Simulation summary

1. LiAl3O4(OH)2 (space group R3m): r2SCAN meta-GGA hydrostatic piezoelectric coefficient 31.7 pC/N, least principal strain coefficient in a field along the polar axis 3.4 pC/N, largest piezoelectric shear coefficient 16.2 pC/N, largest coupling of a shear thickness vibration 14.6 %
2. Mg₂TaN₃ (space group Cmc2₁): r2SCAN meta-GGA hydrostatic piezoelectric coefficient 6.1 pC/N, least principal strain coefficient in a field along the polar axis -11.3 pC/N, largest piezoelectric shear coefficient 28.5 pC/N, largest coupling of a shear thickness vibration 22.1 %
3. zinc silicate (space group Pc): r2SCAN meta-GGA hydrostatic piezoelectric coefficient 1.2 pC/N, largest piezoelectric shear coefficient 13.9 pC/N, largest coupling of a shear thickness vibration 8.5 %
4. LiBaMgGaS₄ (space group I4̄): r2SCAN meta-GGA hydrostatic piezoelectric coefficient 0.0 pC/N, largest piezoelectric shear coefficient 18.1 pC/N, largest coupling of a shear thickness vibration 5.1 %
5. LiGaB2O5 (space group Ima2): r2SCAN meta-GGA hydrostatic piezoelectric coefficient 2.6 pC/N, least principal strain coefficient in a field along the polar axis -1.8 pC/N, largest piezoelectric shear coefficient 16.9 pC/N, largest coupling of a shear thickness vibration 9.3 %
6. TaO(AsO₄) (space group C2): r2SCAN meta-GGA hydrostatic piezoelectric coefficient 17.0 pC/N, least principal strain coefficient in a field along the polar axis -15.7 pC/N, largest piezoelectric shear coefficient 38.2 pC/N, largest coupling of a shear thickness vibration 23.6 %
7. rhombohedral barium titanate: r2SCAN meta-GGA hydrostatic piezoelectric coefficient 23.5 pC/N, least principal strain coefficient in a field along the polar axis 5.3 pC/N, largest piezoelectric shear coefficient 330.0 pC/N, largest coupling of a shear thickness vibration 78.5 %
8. Zn(NH₂)F (space group Pna2₁): r2SCAN meta-GGA hydrostatic piezoelectric coefficient 12.5 pC/N, least principal strain coefficient in a field along the polar axis -7.5 pC/N, largest piezoelectric shear coefficient 22.7 pC/N, largest coupling of a shear thickness vibration 14.4 %
9. r-boron nitride (space group R3m): r2SCAN meta-GGA hydrostatic piezoelectric coefficient 3.3 pC/N, least principal strain coefficient in a field along the polar axis 0.0 pC/N, largest piezoelectric shear coefficient 3.3 pC/N, largest coupling of a shear thickness vibration 0.7 %
10. wurtzite beryllium telluride (space group P6₃mc): r2SCAN meta-GGA hydrostatic piezoelectric coefficient 0.5 pC/N, least principal strain coefficient in a field along the polar axis -1.3 pC/N, largest piezoelectric shear coefficient 3.9 pC/N, largest coupling of a shear thickness vibration 1.0 %, sensing figure of a clamped film 2.9 GV/m
11. 27R-silicon carbide (space group R3m): r2SCAN meta-GGA hydrostatic piezoelectric coefficient 0.1 pC/N, least principal strain coefficient in a field along the polar axis -0.1 pC/N, largest piezoelectric shear coefficient 0.2 pC/N, largest coupling of a shear thickness vibration 0.0 %
12. iodargyrite (silver iodide): r2SCAN meta-GGA hydrostatic piezoelectric coefficient 0.9 pC/N, least principal strain coefficient in a field along the polar axis -8.7 pC/N, largest piezoelectric shear coefficient 27.8 pC/N, largest coupling of a shear thickness vibration 7.3 %